According to HSE, a vacancy of Ga next to a vacancy of P in zinc-blende GaP [F-43m] (charge -3, spin 1/2, about Cs symmetry, nucleus: P with 4 Ga at 2.35 to 2.39 Å, 2.39 Å from the atom with the most spin, mean of 2 alike) (remark: the isotropic part lacks core polarization) has a ³¹P principal hyperfine coupling constant (smallest in magnitude) of 108 MHz, an intermediate-magnitude principal value of the ³¹P hyperfine tensor of 112 MHz and a ³¹P A-tensor principal component of greatest magnitude of 155 MHz.
At the HSE level, interstitial P in zinc-blende InP [F-43m] (charge +2, spin 1/2, about C3v symmetry, nucleus: P with 4 In at 2.56 to 2.57 Å, 3.19 Å from the atom with the most spin) (remark: this charge is never the stable one; the isotropic part lacks core polarization) shows a ³¹P principal hyperfine coupling constant (smallest in magnitude) of 71.5 MHz, an intermediate-magnitude principal value of the ³¹P hyperfine tensor of 71.5 MHz and a ³¹P A-tensor principal component of greatest magnitude of 81.6 MHz.